According to r2SCAN, tetragonal Al5AgLa (space group P4/mmm) has a shear modulus of 43.9 GPa, an elastic modulus of 109 GPa, a Poisson ratio (ν) of 0.24, a D_calc of 4.44 g/cm^3, a bulk modulus under hydrostatic loading of 70.5 GPa and a universal anisotropic index of 0.25.

According to r2SCAN, tetragonal K3SeO4F (space group I4/mcm) has a shear modulus of 19.2 GPa, an elastic modulus of 48.1 GPa, a Poisson ratio (ν) of 0.25, a D_calc of 3.06 g/cm^3, a bulk modulus under hydrostatic loading of 31.9 GPa and a universal anisotropic index of 0.32.

According to r2SCAN, orthorhombic NiK2P2 (space group Cmcm) has a shear modulus of 15.8 GPa, an elastic modulus of 39.6 GPa, a Poisson ratio (ν) of 0.26, a D_calc of 2.71 g/cm^3, a bulk modulus under hydrostatic loading of 26.8 GPa and a universal anisotropic index of 1.1.

According to r²SCAN+rVV10, KPrS2 (space group R-3m) has a shear modulus of 28.2 GPa, an elastic modulus of 69.7 GPa, a Poisson ratio (ν) of 0.24, a D_calc of 3.63 g/cm^3, a bulk modulus under hydrostatic loading of 43.6 GPa and a universal anisotropic index of 0.55.